Simulation summary

optB88-vdW on rev-vdW-DF2 geometries run on adsorbate-free hexagonal-phase La2O3(0001), ordered monolayer of the phosphonic acid C10H6F17O3P (R-PO(OH)2 → RPO3H* + H*, R = 1H,1H,2H,2H-perfluorodecyl, H* on a surface anion), 3.74 molecules per nm², 2 per cell (remark: not checked against measurements; protons moved, so the layer isn't quite the equation's product; includes a rearrangement of the surface) finished: reaction energy per molecule (from the uncoated surface and the gas, negative if favourable) = -4.67 eV
HSE06 run on m-hafnia, W on the Hf site next to a missing Hf atom, net spin 0 μB at charge 0 and 1 μB at charge -1 (remark: one charge is never the lowest (negative U); the carrier changes its orbital on the way; one vibration describes it poorly; from an extrapolated curve; such barriers missed their lab check, and real ones can be far lower) finished: classical capture barrier from the configuration-coordinate curves (electron capture at charge 0) = 0.03 eV, Marcus capture barrier (electron capture at charge 0) = 0.12 eV